Calculated properties

Task: estimate the r2SCAN+rVV10 with HSE06 band edges result for the cubic Mo(110)/monoclinic Lu2Si2O7(010) contact, coincidence cell 2 (remark: this method failed a lab check: a barrier's change between two metals on one substrate).
Answer: n-SBH 2.38 eV and p-SBH 4.35 eV

Task: estimate the r2SCAN+rVV10 result for a film of TaN(10-10) (P-6m2) on orthorhombic CrB(010).
Answer: ideal work of separation (W_sep) 4.80 J m⁻², shortest interatomic distance across the interface 1.90 angstrom and contact potential difference (CPD) 1.22 eV